Simulation summary

| Compound | Space group | Case | Functional | Result |
|---|---|---|---|---|
| V<sub>2</sub>WMn | P4/mmm | - | DFT (r2SCAN) | mean spins with what they induce (V) 1.18 μB; mean spins with what they induce (Mn) 2.52 μB |
| CaSc<sub>2</sub>Ni<sub>3</sub> | P4/mmm | - | DFT (r2SCAN) | absorption of a small sphere in water (400 to 700 nm) 25 μm²/μm³; absorption of a small sphere in water (700 to 1350 nm) 7.0 μm²/μm³ |
| TiTa<sub>3</sub> | Fm-3m | - | DFT (r2SCAN) | magnetic moment 0.29 μB/atom |
| C<sub>2</sub>H<sub>6</sub>BF<sub>4</sub>N<sub>5</sub> | P-1 | - | r2SCAN+rVV10 | energy above hull 81 meV/atom; cohesive energy 4.57 eV/atom; density 1.93 g/cm³ |
| RhCu3 | C2/m | - | DFT (r2SCAN) | field gradient Vzz (Rh) 2.93 ×10²¹ V/m²; field gradient's asymmetry (Rh) 0.67 |
| Ba2VO4 | P21/c | - | r2SCAN+U | energy above hull 0.0 meV/atom; density 5.33 g/cm³ |
| Hg<sub>2</sub>PaCl<sub>5</sub> | I4/mmm | - | hybrid DFT (HSE06) | sizes of the largest moments within atomic spheres (Pa) 0.60 μB |
| La<sub>3</sub>NiSn | P6<sub>3</sub>/mmc | - | DFT (r2SCAN) | mean Bader charge (La) 1.03 e; mean Bader charge (Ni) -1.24 e; mean Bader charge (Sn) -1.84 e |
| CoGa<sub>2</sub>TeO<sub>6</sub> | C2/c | - | r2SCAN+U | quadrupole coupling size (Ga) 18.5 MHz; highest NQR line (Ga) 10.3 MHz; field gradient Vzz (Te) -34.5 ×10²¹ V/m²; field gradient's asymmetry (Te) 0.46 |
| La<sub>4</sub>IrPt | C2/c | Ir-193 Moessbauer spectrometry | DFT (r2SCAN) | isomer shift against Ir metal (Ir) 3.37 mm/s |
| C<sub>8</sub>H<sub>14</sub>K<sub>2</sub>O<sub>12</sub> | P2<sub>1</sub>/c | - | r2SCAN+rVV10 | volume 9.5 Å³/atom |
| Sc<sub>3</sub>Cu<sub>8</sub>Ag | P3m1 | - | DFT (r2SCAN) | interband ε2 (0.5 eV) 112; interband ε2 (0.75 eV) 66; interband ε2 (1 eV) 38; interband ε2 (1.25 eV) 25; interband ε2 (1.5 eV) 19; interband ε2 (2 eV) 15 |
| Ra2PrBiO6 | R-3 | - | DFT (r2SCAN) | hole mass (in the ab plane) 3.9 m_e; hole mass (along c) 3.8 m_e |
| WCoSi | Pnma | - | DFT (r2SCAN) | elastic constant (C44) 157 GPa; elastic constant (C55) 135 GPa; elastic constant (C66) 179 GPa |
| Ca2PtO4 | Pbca | - | DFT (r2SCAN) | cohesive energy with spin-orbit coupling 5.14 eV/atom |
| Cr2S2ICl | Pmm2 | - | r2SCAN+rVV10 | theoretical least direct gap 0.83 eV; theoretical band gap with spin-orbit coupling 0.71 eV |
| Sc2S3-type Lu<sub>2</sub>Se<sub>3</sub> | - | - | r2SCAN+rVV10 | electron mass (along b) 0.34 m_e; electron mass (along a) 0.37 m_e; electron mass (along c) 0.39 m_e |
| Tl3HoSb2S6 | C2/m | - | r2SCAN+rVV10 | mean Bader charge (Tl) 0.60 e; mean Bader charge (Ho) 1.93 e; mean Bader charge (Sb) 1.30 e; mean Bader charge (S) -1.05 e |
| La<sub>2</sub>RhSi | Amm2 | - | DFT (r2SCAN) | reflectance (450 nm) 48 %; reflectance (550 nm) 53 %; reflectance (633 nm) 54 %; reflectance (650 nm) 54 % |
| Na3CoO3 | P-1 | - | r2SCAN+U | elastic constant (C44) 31.8 GPa; elastic constant (C55) 30.9 GPa; elastic constant (C66) 25.8 GPa; elastic constant (C14) 1.4 GPa; elastic constant (C15) -3.4 GPa; elastic constant (C16) 2.6 GPa |
| Ba5Sb2O2 | P4/mmm | - | r2SCAN with spin–orbit coupling | r2SCAN gap with the coupling 0.45 eV |
| Fe<sub>2</sub>Al | C2/m | - | DFT (r2SCAN) | absorption of a small sphere in water (400 to 700 nm) 18 μm²/μm³; absorption of a small sphere in water (700 to 1350 nm) 5.8 μm²/μm³ |
| V<sub>4</sub>OF<sub>11</sub> | C2 | - | r2SCAN+U | electron mass (along a) 2.8 m_e; electron mass (along b) 17 m_e |
| MnCuGaAl | Pmmm | - | DFT (r2SCAN) | interband ε2 (0.5 eV) 21; interband ε2 (0.75 eV) 16; interband ε2 (1 eV) 15; interband ε2 (1.25 eV) 18; interband ε2 (1.5 eV) 18; interband ε2 (2 eV) 16 |